1. Hf<sub>3</sub>Fe<sub>8</sub>Sn (R3m, No. 160): r2SCAN meta-GGA average Bader volume of Hf 14.2 Å³, average Bader volume of Fe 13.9 Å³, average Bader volume of Sn 19.8 Å³
2. Rb<sub>2</sub>Pu<sub>2</sub>ZrSe<sub>6</sub> (C2/m, No. 12): r²SCAN+rVV10 average Bader volume of Rb 29.2 Å³, average Bader volume of Pu 21.5 Å³, average Bader volume of Zr 13.8 Å³, average Bader volume of Se 37.7 Å³
3. RhPt<sub>6</sub>Cu (P4/mmm, No. 123): r2SCAN meta-GGA formation energy -0.08 eV/atom
4. Cs<sub>2</sub>AgYbBr<sub>6</sub> (Fm-3m, No. 225): r²SCAN+rVV10 magnitude of the spin contribution to the ytterbium magnetic moment in the presence of SOC 0.64 Bohr magnetons
5. U<sub>2</sub>Mo<sub>3</sub>Si<sub>4</sub> (P2<sub>1</sub>/c, No. 14): r2SCAN meta-GGA number of 3p electrons per silicon atom in filled states 2.5, E<sub>F</sub>-referenced center of mass of the occupied Si 3p partial DOS -3.47 eV
6. AgAs3O8 (C2/m): HSE06 hybrid DFT calculated min. direct gap 2.33 eV, calculated fundamental gap including spin–orbit effects 2.26 eV
7. RhNbO<sub>4</sub> (C2/m, No. 12): r²SCAN shifted to the HSE06 gap long-wavelength refractive index 2.49, optical permittivity ε<sub>opt</sub> 6.20, 589 nm refractive index 2.73, double refraction at long wavelengths 0.353, birefringence (λ = 589 nm) 0.686, direct absorption edge (α = 1 μm⁻¹) 2.67 eV
8. Ni<sub>3</sub>Pt (P4/mmm, No. 123): r2SCAN meta-GGA total magnetic moment per atom 0.65 μB/atom; vs experimental value: Ni0.75Pt0.25 (alloy): saturation moment per atom = 0.44 μB
9. PtAuBi2 (P-3m1): r²SCAN+rVV10 density of states at the Fermi energy including spin-orbit interaction 0.49 per eV per atom
10. Cs<sub>6</sub>Au<sub>2</sub>Br<sub>3</sub>Cl (C2/m, No. 12): r²SCAN+rVV10 average Bader volume of Cs 40.5 Å³, average Bader volume of Au 50.5 Å³, average Bader volume of Br 48.2 Å³, average Bader volume of Cl 41.0 Å³
11. K2AuTaSe4 (Fddd): r²SCAN+rVV10 average QTAIM charge of K 0.83 e, average QTAIM charge of Au -0.14 e, average QTAIM charge of Ta 1.76 e, average QTAIM charge of Se -0.82 e
12. Ba3PtAu2 (Cmmm): r2SCAN meta-GGA interband part of Im ε(ω) at a photon energy of 0.5 eV 11, interband part of Im ε(ω) at a photon energy of 0.75 eV 2.9, interband part of Im ε(ω) at a photon energy of 1 eV 4.0, interband part of Im ε(ω) at a photon energy of 1.25 eV 4.3, interband part of Im ε(ω) at a photon energy of 1.5 eV 4.5, interband part of Im ε(ω) at a photon energy of 2 eV 6.3
13. BrO2STl (Pmmn): r²SCAN+rVV10 average QTAIM charge of Tl 0.80 e, average QTAIM charge of S 2.33 e, average QTAIM charge of Br -0.53 e, average QTAIM charge of O -1.30 e
14. Ta<sub>2</sub>VAu<sub>2</sub> (I4/mmm, No. 139): r2SCAN meta-GGA interband part of Im ε(ω) at a photon energy of 3 eV 19, interband part of Im ε(ω) at a photon energy of 5 eV 12
15. LaPdAuSn (P63mc): r2SCAN meta-GGA interband part of Im ε(ω) at a photon energy of 3 eV 11, interband part of Im ε(ω) at a photon energy of 5 eV 8.9
16. Cs2LiIrH6 (P-3m1): r2SCAN meta-GGA hull distance 0.0 meV per atom, crystal binding energy relative to isolated atoms 2.94 eV/atom, theoretical density 4.65 g cm⁻³, formation energy with SOC -0.529 eV/atom
17. Pd4Au3In (I4/mmm): r2SCAN meta-GGA number of 5p electrons per indium atom in filled states 2.0, E<sub>F</sub>-referenced center of mass of the occupied In 5p partial DOS -4.03 eV
18. Ba<sub>3</sub>Ga<sub>2</sub>ZrO<sub>8</sub> (P-3m1, No. 164): r2SCAN meta-GGA first-neighbor distance r(Ga–O) 1.77 angstrom, first-neighbor distance r(Zr–O) 2.09 angstrom, first-neighbor distance r(Ba–O) 2.40 angstrom
19. Sr<sub>2</sub>Ag<sub>3</sub>Al<sub>5</sub> (Ibam, No. 72): r2SCAN meta-GGA main component V<sub>zz</sub> of the EFG tensor at Sr 2.44 ×10²¹ V/m², asymmetry parameter of the electric field gradient at Sr 0.02, Sr quadrupolar coupling constant C<sub>Q</sub> (absolute value) 18.0 MHz, highest zero-field quadrupole resonance frequency of the Sr nuclei 3.00 MHz
20. SrFe(CO<sub>3</sub>)<sub>2</sub> (P-1, No. 2): r²SCAN+U shear modulus G 29.1 GPa, elastic modulus (E) 78.8 GPa, Poisson's ratio 0.35, theoretical density 3.69 g cm⁻³, K 84.3 GPa, universal anisotropy index A^U 3.2
21. La<sub>2</sub>IrPtC (P4/mmm, No. 123): r2SCAN meta-GGA shear modulus G 39.4 GPa, elastic modulus (E) 106 GPa, Poisson's ratio 0.35, theoretical density 10.4 g cm⁻³, K 110 GPa, universal anisotropy index A^U 5.9
22. Zn<sub>2</sub>Ga<sub>2</sub>Sn (I4/mmm, No. 139): r2SCAN meta-GGA density of states at the Fermi level 0.31 per eV per atom
23. HgCdS2 (P3m1): r²SCAN+rVV10 valence-band separation E<sub>v1</sub> − E<sub>v2</sub> 0.00 eV
24. Sc<sub>2</sub>ZrSnB (P4/mmm, No. 123): r2SCAN meta-GGA formation energy -0.65 eV/atom
25. KCoZrS<sub>3</sub> (P2<sub>1</sub>/m, No. 11): r2SCAN meta-GGA calculated E<sub>g</sub> 0.54 eV
26. LaNiZn (C2/m, No. 12): r2SCAN meta-GGA interband part of Im ε(ω) at a photon energy of 0.5 eV 73, interband part of Im ε(ω) at a photon energy of 0.75 eV 48, interband part of Im ε(ω) at a photon energy of 1 eV 30, interband part of Im ε(ω) at a photon energy of 1.25 eV 25, interband part of Im ε(ω) at a photon energy of 1.5 eV 24, interband part of Im ε(ω) at a photon energy of 2 eV 19
27. La<sub>3</sub>Ir<sub>2</sub>CuIn<sub>3</sub> (P-62m, No. 189): r2SCAN meta-GGA average QTAIM charge of La 1.43 e, average QTAIM charge of Ir -1.63 e, average QTAIM charge of Cu -0.70 e, average QTAIM charge of In -0.11 e
28. TaNbPt14 (P4/mmm): r2SCAN meta-GGA mean imaginary dielectric constant ε₂ due to interband transitions at wavelengths of 800 to 2500 nm 60
29. LaPtAg (Pnma, No. 62): r2SCAN meta-GGA absorption cross section per unit volume of a small sphere in water from 400 to 700 nm 17 μm²/μm³, absorption cross section per unit volume of a small sphere in water from 700 to 1350 nm 7.4 μm²/μm³
30. WSi2O6 (C2/c): r²SCAN+U number of 5d electrons per tungsten atom in filled states 3.5, occupied W 5d band centre relative to the VBM -4.17 eV, number of 3p electrons per silicon atom in filled states 0.9, occupied Si 3p band centre relative to the VBM -6.70 eV, number of 2p electrons per oxygen atom in filled states 5.1, occupied O 2p band centre relative to the VBM -5.02 eV
31. Zr<sub>2</sub>Cr<sub>2</sub>Si<sub>2</sub>C (C2/m, No. 12): r2SCAN meta-GGA single-crystal elastic constant C44 127 GPa, single-crystal elastic constant C55 102 GPa, single-crystal elastic constant C66 95.3 GPa, single-crystal elastic constant C15 28.0 GPa, single-crystal elastic constant C25 6.1 GPa, single-crystal elastic constant C35 -2.8 GPa
32. CoRu<sub>3</sub> (P-6m2, No. 187): r2SCAN meta-GGA interband part of Im ε(ω) at a photon energy of 3 eV 29, interband part of Im ε(ω) at a photon energy of 5 eV 7.5